Formula  Space group  Case  Method  Calculated max. energy gap near E<sub>F</sub> [eV]  Calculated energy of the lowest unoccupied state relative to the highest occupied state [eV]
Rb2Ag2ZrSe2Te2  C2  neutral Rb vacancy, 36-atom cell  r2SCAN+rVV10  2.047  0.000